At the PBEsol on HSE06 geometries level, a phosphorus-on-nitrogen substitution in wurtzite gallium mononitride (space group P63mc) (charge +1, spin 1/2, about C1 symmetry, nucleus: Ga with 3 N at 1.92 to 1.93 Å and 1 P at 2.23 Å, 2.23 Å from the atom with the most spin) (remark: the isotropic part lacks core polarization) shows a ⁶⁹Ga isotropic hyperfine coupling of -28.6 MHz and a dipolar hyperfine coupling T(⁶⁹Ga) (A∥ = A_iso + 2T) of 1.52 MHz.
According to DD-PBE0 on HSE06 geometries, F on O's site next to N on O's site in InGaZnO4 (space group P2/m) (Ga and Zn ordered in rows, charge +1, spin 1/2, on the O site with 2 Ga and 2 Zn at a mean 2.03 Å and the O site with 3 In and 1 Zn at a mean 2.12 Å, about Cs symmetry, nucleus: Ga with 4 O at 1.87 to 2.21 Å and 1 N at 1.92 Å, 1.92 Å from the atom with the most spin, mean of 2 alike) (remark: the isotropic part lacks core polarization) has a ⁶⁹Ga isotropic hyperfine coupling of -123 MHz and a dipolar hyperfine coupling T(⁶⁹Ga) (A∥ = A_iso + 2T) of 1.49 MHz.
At the r²SCAN on HSE06 geometries level, a gallium-site vacancy paired with an oxygen-site vacancy in β-gallia (charge 0, spin 1/2, on the Ga site with 4 O at a mean 1.84 Å and the O site with 3 Ga at a mean 1.91 Å, about Cs symmetry, nucleus: Ga with 6 O at 1.91 to 2.14 Å, 1.98 Å from the atom with the most spin, mean of 2 alike) (remark: the isotropic part lacks core polarization; in a test radical the isotropic part was over 25% off the all-electron value) shows a ⁶⁹Ga isotropic hyperfine coupling of -89.7 MHz and a dipolar hyperfine coupling T(⁶⁹Ga) (A∥ = A_iso + 2T) of -0.91 MHz.